DFT results

We ran PBE on LiSr2Ca2GaAs4 (Cm, #8) and found that its mixing energy relative to LiCa4GaAs4 and LiSr4GaAs4 in the Cm structure is 16.42 meV per atom.